Computed values

[r2SCAN+rVV10] 2-atom Al cluster supported on α-cristobalite SiO2(101) with a single-silanol density of 4.9 nm⁻², most stable horizontal arrangement: shortest Al-Al distance within the cluster = 2.64 Å, shortest distance to a surface O atom = 2.06 Å, net Bader charge on the cluster = 0.21 e, net Hirshfeld spin moment on the cluster = 1.7 μB, adhesion energy against the free cluster frozen in this shape (positive if bound) = 0.93 eV
[r2SCAN with HSE06 band edges] α-TeO2, Cr_{Te} (remark: this method missed its lab check): highest stable charge = 2 e, lowest stable charge = -2 e
[LAK on r2SCAN geometries] amorphous In-Ga-Zn-O (In:Ga:Zn = 10:1:1), O atom (bonded to 3 In; 1.68 Å from the defect) at an O vacancy holding two H (charge +2; as one H on metal and a hydroxyl; the missing O was bonded to 2 In, 1 Ga and 1 Zn; nearest metals In at 2.1 Å, Zn at 2.2 Å, In at 2.2 Å, Ga at 2.4 Å and Ga at 3.7 Å) (remark: such values missed their lab check; a learned potential made the glass): quadrupole coupling C_Q of ¹⁷O = 4.75 MHz
[scalar-relativistic r2SCAN] Si + Y system (two neutral atoms in free space), projectile: Y, target: Si at rest, energy: lab frame, scattering: classical, potential: repulsive part, state: lowest found (remark: not checked against measurements): nuclear stopping cross section (at 417 eV) = 597 eV Å², nuclear stopping cross section (at 1250 eV) = 1030 eV Å², nuclear stopping cross section (at 4166 eV) = 1630 eV Å², nuclear stopping cross section (at 12497 eV) = 2300 eV Å²
[PBE0-D3(BJ)] gas-phase reaction AsH2(OSiMe3) → AsH + SiMe3(OH) (remark: not checked against measurements; the products need a change of spin): activation enthalpy at 298 K (one step) = 209.7 kJ/mol, activation entropy at 298 K and 1 bar (one step) = 0 J/(mol K)
[PBE0-D3(BJ)] the gas-phase reaction Nb(NtBu)H(NEt2)2 → Nb(NtBu)(NEt2) + HNEt2 (remark: not checked against measurements; a ground state's spin is unsure): reaction enthalpy at 298 K = 295.2 kJ/mol, reaction entropy at 298 K and 1 bar = 211 J/(mol K)
[PBE0-D3(BJ)//ωB97X-D3(BJ)] the gas-phase ion-pair formation e⁻ + WF5(OEt) → WF4(OEt)⁺ + F⁻ + e⁻ (remark: not checked against measurements): thermochemical threshold energy at 0 K = 9.37 eV
[PBEsol + transition-state theory with r2SCAN vibrations] cubic PtAl [P213], stoichiometric composition (remark: the same calculation in r2SCAN missed its lab check on diffusion in compounds; a lower path may exist): Arrhenius activation energy at 300 °C of the net-transport (not tracer) diffusivity of whole formula units = 3.94 eV, log10 of the net-transport (not tracer) diffusivity of whole formula units in cm²/s at 100 °C = -52.8, log10 of the net-transport (not tracer) diffusivity of whole formula units in cm²/s at 300 °C = -34.2, log10 of the net-transport (not tracer) diffusivity of whole formula units in cm²/s at 400 °C = -29.1
[optB88-vdW//rev-vdW-DF2] reaction CH3C(CH2)CH2* → tmm* + H* on Mo/N-terminated β-Mo2N(001), tmm: trimethylenemethane (remark: not checked against measurements; the program warned about an electronic state): reaction energy (each species adsorbed separately) = -0.45 eV
[LAK on r2SCAN geometries] glassy InGaZnO4, O atom (bonded to 2 In and 3 Zn; to 1 In and 3 Zn without the defect; 3.28 Å from the defect) at interstitial H (charge -1; as a hydroxyl; nearest metals Zn at 2.4 Å, Zn at 2.5 Å, Ga at 2.5 Å, Ga at 2.5 Å and In at 2.8 Å) (remark: such values missed their lab check; a learned potential made the glass; metals trap two of the electrons, and in HSE06 such forms are almost never as stable as charge +1): quadrupole coupling C_Q of ¹⁷O = 2.56 MHz
[HSE06 on r2SCAN geometries] amorphous In-Ga oxide (In:Ga = 1:1), O atom (bonded to 4 In; 2.77 Å from the defect) at an O vacancy holding two H (charge +2; as one H on metal and a hydroxyl; the missing O was bonded to 1 In and 2 Ga; nearest metals Ga at 1.6 Å, In at 2.1 Å, Ga at 2.7 Å, Ga at 3.0 Å and In at 3.2 Å) (remark: such values missed their lab check; a learned potential made the glass; the sign means little, as η is near 1): quadrupole coupling C_Q of ¹⁷O = 2.17 MHz
[optB88-vdW//rev-vdW-DF2] CHCHCO + O → CCHCO + OH reaction with all species adsorbed on Ru(0001) (remark: not checked against measurements): reaction energy (each species adsorbed separately) = 0.55 eV
[r2SCAN-D4//ωB97X-D3(BJ)] gas-phase dissociative electron attachment e⁻ + AlMe2(OEt) → AlMe(OEt)⁻ + CH3 (remark: not checked against measurements): thermochemical threshold energy at 0 K = 2.28 eV
[CCSD(T)//ωB97X-D3(BJ)] gaseous B(SiH3)2, name: bis(silyl)boron (remark: not checked against measurements): vertical ionization energy = 7.53 eV, adiabatic ionization energy = 7.23 eV, vertical electron affinity = 1.24 eV, adiabatic electron affinity = 1.60 eV, anion vertical detachment energy = 1.87 eV
[HSE] GaN, (B_{Ga}–V_{Ga}) defect complex, charge 0, spin 3/2, about C1 symmetry, nucleus: Ga with 4 N at 1.92 to 1.95 Å, 5.44 Å from the atom with the most spin (remark: the isotropic part lacks core polarization): principal ⁶⁹Ga hyperfine value (smallest in size) = -33.7 MHz, principal ⁶⁹Ga hyperfine value (middle in size) = -34.0 MHz, principal ⁶⁹Ga hyperfine value (largest in size) = -34.6 MHz
[HSE06 on r2SCAN geometries] amorphous In-Ga-Zn-O (In:Ga:Zn = 2:1:1), O atom (bonded to 2 In and 2 Zn; to 2 In and 1 Zn without the defect; 3.32 Å from the defect) at interstitial H (charge -1; as a hydroxyl; nearest metals In at 2.5 Å, In at 2.7 Å, Zn at 2.8 Å, Zn at 2.8 Å and In at 2.9 Å) (remark: such values missed their lab check; a learned potential made the glass; the structure isn't a minimum in HSE06; metals trap two of the electrons, and in HSE06 such forms are almost never as stable as charge +1; includes a lasting rearrangement of the glass): quadrupole coupling C_Q of ¹⁷O = -1.78 MHz
[transition-state theory on r2SCAN+rVV10] single Ir adatom on Ir(111) under 1.5% biaxial tensile strain (remark: not checked against measurements): rate per path of hopping in the easiest direction (25 °C) = 29000 s⁻¹, rate per path of hopping in the easiest direction (100 °C) = 1.2e+06 s⁻¹, rate per path of hopping in the easiest direction (250 °C) = 8e+07 s⁻¹, rate per path of hopping in the easiest direction (400 °C) = 8.3e+08 s⁻¹
[HSE06 on r2SCAN geometries] amorphous In-Ga-Zn-O (In:Ga:Zn = 1:3:2), Ga atom (bonded to 4 O at 1.81 to 1.93 Å), defect-free quenched configuration #3 (remark: such values missed their lab check; a learned potential made the glass): quadrupole coupling C_Q of ⁷¹Ga = 21.4 MHz
[r²SCAN] HfZrO4 [Pc], Sc on Hf's site next to interstitial H, polar orthorhombic phase, Hf and Zr in alternate (001) planes, charge +1, C1 symmetry, local vibrational mode: the 2nd highest of 3, a bend or wag of H across its bond to O: isotope shift of the harmonic wavenumber (¹⁸O in place of ¹⁶O at an O 0.98 Å from the defect's H) = -2.2 cm-1
[B3LYP-D4/C-PCM with no outer waters] [Co(NH3)3(H2O)3]2+ (solvent: water), six-coordinate octahedral, total spin 3/2: O-H bond length of the most positive H = 0.971 Å, zero-point energy = 490.8 kJ/mol, coordination number of Co = 6
[r2SCAN on HSE06 geometries] 4H-SiC, (Ge_{Si}–V_{C}) defect complex, 4H polytype, charge -1, spin 1/2, on the hexagonal site of C and the hexagonal site of Si, about C1 symmetry, nucleus: Si with 4 C at 1.88 to 1.90 Å, 3.09 Å from the atom with the most spin: net spin on the atom (in its Voronoi cell) = 0.023 electrons
[r2SCAN+rVV10] P42/nmc-phase ZrO2 whose cation sites are 6.25% La and whose O sites are 1.56% vacant, the vacancies compensating the dopant, +3% biaxial strain relative to the polar phase's (111) plane, lowest-energy orientation for this phase, one Zr30La2O63 SQS cell (remark: the tetragonal cell is distorted, and is tetragonal only on average): density = 5.898 g/cm³, effective polar phonon frequency = 213 cm-1
[HSE06 on r2SCAN+rVV10 geometries] rocksalt-structured GaN with substitutional Y at a cation fraction of 16.7%, no applied stress, one SQS realization with cell contents Ga40Y8N48 (remark: the same calculation in r2SCAN+rVV10 missed its lab check): energy relative to the wurtzite phase = 678.5 meV per formula unit
[ωB97M-V//ωB97X-D3(BJ)] the gas-phase dissociative electron attachment e⁻ + EtPO3H2 → CH3CH2PO2OH + H⁻, parent molecule: ethylphosphonic acid (remark: not checked against measurements): thermochemical threshold energy at 0 K = 4.09 eV
[r²SCAN] amorphous In-Zn-O with In:Zn = 1:1, In atom (bonded to 6 O; 3.94 Å from the defect) at interstitial H (charge -1; as H on metal; nearest metals In at 1.8 Å, In at 2.0 Å, In at 2.9 Å, In at 2.9 Å and In at 3.0 Å) (remark: such values missed their lab check, which had only other elements; a learned potential made the glass; usually not the lowest form at this charge): quadrupole coupling C_Q of ¹¹⁵In = -168 MHz, field-gradient asymmetry η = 0.62
[r²SCAN] amorphous In-Zn-O with In:Zn = 5:1, O atom (bonded to 2 In and 1 Zn; 3.02 Å from the defect) at an O vacancy holding two H (charge +2; as one H on metal and a hydroxyl; the missing O was bonded to 4 In and 1 Zn; nearest metals Zn at 2.0 Å, In at 2.3 Å, In at 2.6 Å, In at 2.7 Å and In at 2.8 Å) (remark: such values missed their lab check; a learned potential made the glass): quadrupole coupling C_Q of ¹⁷O = 4.95 MHz, field-gradient asymmetry η = 0.46
[ωB97X-D3(BJ)] transition state of the gas-phase addition Nb((CH3)3CN)(N(CH3)2)3 + H2O → Nb((CH3)3CNH)(N(CH3)2)3(OH), singlet-state reaction: H-O distance (breaking bond) = 1.24 Å, H-O Mayer bond order (breaking bond) = 0.48, Nb-O distance (forming bond) = 2.36 Å, Nb-O Mayer bond order (forming bond) = 0.58, H-N distance (forming bond) = 1.27 Å, H-N Mayer bond order (forming bond) = 0.38
[scalar-relativistic LDA] an isolated pair of neutral Kr and I atoms, lowest electronic state found, head-on collision, by centre-of-mass energy (remark: not checked against measurements): distance of closest approach (at 1 eV) = 2.451 Å, distance of closest approach (at 3 eV) = 2.212 Å, distance of closest approach (at 10 eV) = 1.891 Å, distance of closest approach (at 30 eV) = 1.571 Å, distance of closest approach (at 100 eV) = 1.236 Å, distance of closest approach (at 300 eV) = 0.948 Å
[LDA on r2SCAN geometries] GaSb [F-43m], slip by 1/2[1-10] on (111), in the shuffle set, under 2% tensile biaxial strain in the plane (remark: not checked against measurements): unstable stacking fault energy (also relaxed sideways) = 859 mJ/m²
[DD-RSH-CAM] hexagonal La2O3 [P-3m1], Si on O's site, on the 2d site with 4 La + 3 O neighbours at a mean 2.60 Å (remark: r2SCAN misplaces the host's 4f levels; the host's gap may be too wide): transition level above valence band (+4/0) = 4.49 eV, transition level below conduction band (+4/0) = 1.80 eV, transition level above valence band (0/-2) = 4.62 eV, transition level below conduction band (0/-2) = 1.66 eV
[rev-vdW-DF2] reaction RhCl(PF3)2(g) + 1/2 H2O(g) → Rh(s) + 2 PF3(g) + 1/4 O2(g) + HCl(g) (remark: this method missed its lab check, putting depositions too far uphill): electronic reaction energy = 1.10 eV, reaction free energy with each gas at 1 bar (200 °C) = -0.27 eV, reaction free energy with each gas at 1 bar (300 °C) = -0.51 eV, reaction free energy with each gas at 1 bar (400 °C) = -0.74 eV
[r2SCAN+rVV10] chlorine-passivated Si(100)-2×1 surface with one chlorine atom on each dimer atom, etch step (*Si)2(*SiCl)SiCl + HF(g) → (*Si)2(*SiCl)SiF + HCl(g) (HF replacing Cl), cell area 1.18 nm² (remark: its k-points omit Γ, so the gap may be too wide): highest occupied level of the slab (before the step, relative to vacuum) = -6.21 eV, lowest unoccupied level of the slab (before the step, relative to vacuum) = -4.71 eV, highest occupied level of the slab (after the step, with any gaseous product gone, relative to vacuum) = -6.27 eV